DFT results

r²SCAN-D4//ωB97X-D3(BJ) run on gas-phase dissociative electron attachment e⁻ + InCl(NMe2) → In(NMe2)⁻ + Cl (remark: not checked against measurements) finished: thermochemical threshold energy at 0 K = 2.34 eV
PBE0-D3(BJ)//ωB97X-D3(BJ) run on the gas-phase dissociative ionization e⁻ + Rh(C2H4)2 → Rh(C2H4) + C2H4⁺ + 2 e⁻ (remark: not checked against measurements) finished: thermochemical threshold energy at 0 K = 11.73 eV
ωB97M-V//ωB97X-D3(BJ) run on the gas-phase dissociative ionization e⁻ + BEtCl2 → BEtCl⁺ + Cl + 2 e⁻ (remark: not checked against measurements) finished: thermochemical threshold energy at 0 K = 11.74 eV
PBE0-D3(BJ)//ωB97X-D3(BJ) run on the gas-phase dissociative electron attachment e⁻ + Ru(C6H6)(chd) → Ru(C6H6)⁻ + chd, chd: 1,3-cyclohexadiene (remark: not checked against measurements) finished: thermochemical threshold energy at 0 K = 3.06 eV
ωB97M-V//ωB97X-D3(BJ) run on reaction C2F5I(g) + e⁻ → CF3CFI⁺(g) + F(g) + 2e⁻, parent molecule: pentafluoroiodoethane finished: thermochemical threshold energy at 0 K = 13.47 eV
B2GP-PLYP-D3(BJ)//ωB97X-D3(BJ) run on gas-phase dissociative electron attachment e⁻ + Mg(OH)(OEt) → Mg(OEt) + OH⁻ (remark: not checked against measurements) finished: thermochemical threshold energy at 0 K = 2.86 eV
r²SCAN-D4//ωB97X-D3(BJ) run on gas-phase SeCl⁺ production via e⁻ + Se(SiH3)Cl → SeCl⁺ + SiH3 + 2e⁻ (remark: not checked against measurements) finished: thermochemical threshold energy at 0 K = 12.08 eV
B2GP-PLYP-D3(BJ)//ωB97X-D3(BJ) run on gas-phase reaction e + Cu(PH3) → Cu⁺ + PH3 + 2e (remark: not checked against measurements) finished: thermochemical threshold energy at 0 K = 8.32 eV
B2GP-PLYP-D3(BJ)//ωB97X-D3(BJ) run on gas-phase dissociative electron attachment e⁻ + SnMe(NMe2)3 → Sn(NMe2)3⁻ + CH3 (remark: not checked against measurements) finished: thermochemical threshold energy at 0 K = 0.37 eV
ωB97M-V//ωB97X-D3(BJ) run on H⁻ production by DEA to gas-phase GaH2(NH2) with GaH(NH2) as the neutral fragment (remark: not checked against measurements) finished: thermochemical threshold energy at 0 K = 2.71 eV
B2GP-PLYP-D3(BJ)//ωB97X-D3(BJ) run on reaction WOBr2(g) + e⁻ → WBr2⁺(g) + O(g) + 2e⁻ (remark: not checked against measurements; a ground state's spin is unsure) finished: thermochemical threshold energy at 0 K = 15.66 eV
B2GP-PLYP-D3(BJ)//ωB97X-D3(BJ) run on gas-phase dissociative electron attachment e⁻ + PdH(acac) → PdH⁻ + acac, acac: acetylacetonato (remark: not checked against measurements) finished: thermochemical threshold energy at 0 K = 1.39 eV
PBE0-D3(BJ)//ωB97X-D3(BJ) run on the gas-phase dissociative electron attachment e⁻ + BCl2(NCO) → BCl(NCO) + Cl⁻ (remark: not checked against measurements) finished: thermochemical threshold energy at 0 K = 1.48 eV
B2GP-PLYP-D3(BJ)//ωB97X-D3(BJ) run on gas-phase dissociative electron attachment e⁻ + Mo(NtBu)(NMe2)2 → Mo(NtBu)(NMe2) + NMe2⁻ (remark: not checked against measurements; a ground state's spin is unsure) finished: thermochemical threshold energy at 0 K = 2.98 eV
CCSD(T)//ωB97X-D3(BJ) run on the gas-phase ion-pair formation e⁻ + B(GeH3)Cl2 → BCl2⁺ + GeH3⁻ + e⁻ (remark: not checked against measurements) finished: thermochemical threshold energy at 0 K = 9.22 eV
ωB97M-V//ωB97X-D3(BJ) run on gas-phase dissociative electron attachment e⁻ + MoCp(CO)(NO) → MoCp(CO)⁻ + NO (remark: not checked against measurements; far from the other functionals; a ground state's spin is unsure) finished: thermochemical threshold energy at 0 K = 2.22 eV